DFT results

When SnO (P4/nmm) is measured, the smallest direct gap is 2.27 eV. HSE gives tin monoxide (SnO) (space group P2_13) a calculated minimum direct band gap of 2.896 eV.

HSE gives CuZnSi (space group F-43m) an electronic density of states near the Fermi level (within about 0.2 eV) of 0.259 states/eV per atom and an average band velocity magnitude at EF of 12.26 10⁵ m/s.

r²SCAN gives PbCd5Se4Te2 (space group P3m1) a calculated minimum direct band gap of 0.835 eV.

r²SCAN predicts that Cu2Pt5Pd (space group I4/mmm) has a ρ_calc of 17.52 g/cm^3, a mean nearest-neighbour distance of 2.666 Å, a cell parameter a of 3.883 Å, a unit-cell edge length c of 15.20 Å, an average distance between Pt and its 12 nearest neighbours of 2.737 Å and an average distance between Pd and its 12 nearest neighbours of 2.777 Å.

rigid-ion Morse (force field) gives ilmenite-type ZnGeO3 (space group R-3) (+3% biaxial strain in the (11-20) plane) a volume of 10 Å³ per atom.

GGA-PBEsol gives AlGa3N4 (space group Pm) a ΔEf of -0.8 eV/atom.

SevenNet-0 (machine-learned potential) predicts that Rh3As2 (space group P-3m1) has a ΔEf of -0.4 eV/atom.

r2SCAN+D3(BJ) predicts that Ta2BaAs2O11 (space group R-3m) (remark: without LO-TO splitting) has a highest optical phonon frequency at Γ of 1074 cm^-1.

HSE06+D3(BJ) predicts that VWS3Te (space group P3m1) has a volume of 18 Å³ per atom.

GGA-PBEsol predicts that Pt2IBr3 (space group P1) has a volume of 29 Å³ per atom.

MACE-MPA-0 (machine-learned potential) predicts that SnZrCa2N4 (space group P2/m) (at 6 gigapascals) (remark: without LO-TO splitting) has a highest optical phonon frequency at Γ of 589 cm^-1.

r²SCAN predicts that Ga3In4Sb2As5 (space group R3m) has a volume of 28 Å³ per atom.